First-principles data

Formula & Space group & Case & Method & Remark & Result \\
\hline
monoclinic ZrTa2Mo3C6 & P2/m, No. 10 & - & rSCAN & - & near-Fermi-level density of states (DOS, window half-width ≈ 0.4 eV) 0.395 states/eV per atom \\
Y3CdGaS7 & P63 & - & PBEsol & - & ρ_calc 4.553 g cm⁻³; average nearest-neighbor distance 2.494 Å; unit cell dimension a 9.588 Å; length of lattice vector c 6.169 Å; mean nearest-neighbour (NN) distance of gallium for a coordination number of 4 2.272 Å \\
rhombohedral Mg5S3Se2 (11-20) surface & R3m, No. 160 & 6.2 Å thick film & PBE & - & ionisation energy 6.02 eV \\
Pt3Se4S2 & - & sheet & PW91 & doubtful: it includes the strain energy of another functional's geometry & enthalpy of mixing from the two-dimensional end members PtSe2 and PtS2 of the same structure type 3.712 meV atom⁻¹ \\
monoclinic gallium(II) telluride & C2/m, No. 12 & atomically thin sheet, number of layers: 1 & r²SCAN+D3(BJ) & doubtful: it includes the strain energy of another functional's geometry & cleaving energy 0.35 J m-2 \\
tetragonal zirconium trialuminide (100) surface & - & 10.0 Å thick film & r²SCAN & - & surface energy γ 1.82 J m-2 \\
La2C2IBr & - & atomically thin sheet & LDA & doubtful & E_vac − EF 5.26 eV \\
monoclinic GeSi2N4 & P21/m, No. 11 & C_{N} (site 1 of 4), 1-in-16 replacement & PBEsol & - & M_tot per cell 1 μB; maximum spin magnetic moment on a single atom 0.354 μB \\
tetragonal Sc2AlN3 & P4/nmm, No. 129 & Pb_{Al}, 1-in-8 replacement & PBE & - & unit cell dimension a 3.153 Å; length of lattice vector c 13.07 Å; average distance from the dopant site to its 6 nearest neighbors 2.287 Å; volumetric strain based on volume per atom 1.971 % \\
SnSeTe & - & As_{Se} in a sheet, dopant: As, 25% & r²SCAN & doubtful & E_vac − EF 5.06 eV \\
HfTiGeSi3 & C2 & (100) surface, 4.3 Å film & LDA & - & near-Fermi-level density of states (DOS, window half-width ≈ 0.2 eV) 0.576 states/eV per atom \\
EuGe2-type CaSi2 & P-3m1 & (11-20) surface, 3.9 Å film & MACE-MPA-0 (machine-learned potential) & - & surface energy γ 0.77 J m-2 \\
Ti3NbAl2C2 & P3m1 & N substituting for C (next to 6 Ti), 1 in 8 & PBE & - & substitutional energy -1.97 eV \\
GeTe (germanium monotelluride) & - & atomically thin sheet & r²SCAN & - & ionisation energy 4.29 eV \\
MgHgSe2 & R3m & (11-20) surface, 8.6 Å film & r²SCAN+D3(BJ) & - & ionisation energy 6.08 eV \\
Sc3RuC4 & Immm & (100) surface, 6.6 Å film & PBEsol & - & average nearest-neighbor distance 1.834 Å; vertical distance between the film's topmost and bottommost nuclei 5.094 Å; closest atom–atom distance 1.349 Å \\
monoclinic Nb2AsP (010) surface & Pc, No. 7 & 14.3 Å thick film & PBEsol & - & average nearest-neighbor distance 2.510 Å; vertical distance between the film's topmost and bottommost nuclei 13.48 Å; closest atom–atom distance 2.384 Å \\
GaAl4As3Sb2 & Cm & - & HSE06@PBE & - & calculated largest energy gap near the Fermi level 0.975 eV; calculated energy of the lowest unoccupied state relative to the highest occupied state 0.975 eV \\
trigonal NbMoCr2Al2C2 & P3m1, No. 156 & V_{Mo}^×, 32-atom supercell, referenced to the pure elements & PBEsol & doubtful: it includes the strain energy of another functional's geometry & formation energy 2.17 eV \\
monoclinic PdPTe (010) surface & Cm, No. 8 & 7.3 Å thick film & LDA & - & calculated electronic band gap 0.00 eV \\
SnOS & P213 & Sc substituting for Sn, 1 in 8 & revTPSS & doubtful: the moment doesn't fit the electron count, so bands are partly filled on this k-mesh & calculated largest energy gap near the Fermi level 0.732 eV; calculated energy of the lowest unoccupied state relative to the highest occupied state 0.000 eV \\
SnSiGeN4 & P21/m & - & MACE-MPA-0+D3(BJ) (machine-learned potential) & - & ΔEf -0.42 eV per atom \\
monoclinic Mg2Sc2AlGaO8 & Pm, No. 6 & - & SevenNet-l3i5 (machine-learned potential) & - & bulk modulus K 155 GPa \\
Bi2Sb6Se5STe6 & Pm & - & PBE+D3(BJ) & - & harmonic average of the effective mass of holes over crystal directions 0.154 m0; mixing energy relative to BiSb3Se3Te3 and BiSb3S3Te3 in the R3m structure 3.054 meV atom⁻¹ \\